First-principles data

Crystal & Symmetry & Functional & Calculated band gap [eV] \\
\hline
GeRuS & Pmn21 & GW (G0W0@r2SCAN) & 1.02 \\